DFT results

* amorphous InGaZnO4 of low density (4.75 g/cm³), O atom (bonded to 2 In and 1 Zn; 3.81 Å from the defect) at an O vacancy (charge 0; the missing O was bonded to 2 In, 1 Ga and 1 Zn; nearest metals Ga at 2.0 Å, Zn at 2.5 Å, In at 2.6 Å, In at 2.9 Å and Zn at 3.3 Å): LAK on r2SCAN geometries (remark: such values missed their lab check; a learned potential made the glass) ¹⁷O QCC (C_Q) 4.46 MHz